{"formula": "AgCu2Sn", "sg": "Pmm2, No. 25", "case": "Zn_Sn defect (site 2 of 2), 25% Zn", "xc": "PBEsol", "unit cell dimension a [Å]": 4.448, "b-axis lattice constant [Å]": 5.578, "lattice parameter c [Å]": 4.791, "mean distance between the dopant and its 12 nearest neighbours [Å]": 2.709, "relative change in mean atomic volume [%]": -3.468}
{"formula": "MgZn4SSe4", "sg": "R3m, No. 160", "xc": "r2SCAN", "unit cell dimension a [Å]": 4.000, "lattice parameter c [Å]": 49.24}